Simulation summary

With DFT-r2SCAN, we obtain for As2 B3 P1 (space group Imm2) (+2.4% biaxial strain in the (100) plane, other dimensions held) (remark: without LO-TO splitting) an ω_max(Γ) of 725 cm-1.